Computed values

Q: What does r2SCAN meta-GGA give for FrMgPO4·6H2O in F-43m?
A: The avg. Bader charge (Fr) is 0.92 e, the avg. Bader charge (Mg) is 1.79 e, the avg. Bader charge (H) is 0.65 e, the avg. Bader charge (P) is 3.86 e and the avg. Bader charge (O) is -1.43 e.

Q: What does r2SCAN meta-GGA give for La₂Au₃Si in Fmmm?
A: The DOS at the Fermi level is 0.56 per eV per atom.

Q: What does r2SCAN meta-GGA give for Th₂Fe₂Si₂C in C2/m?
A: The minimum Fe–C interatomic distance is 1.83 Å, the minimum Fe–Si interatomic distance is 2.35 Å and the minimum Th–C interatomic distance is 2.68 Å.

Task: estimate the r2SCAN+U result for CaV₂O₄ in P1.
Answer: formation energy from the elements -2.73 eV atom⁻¹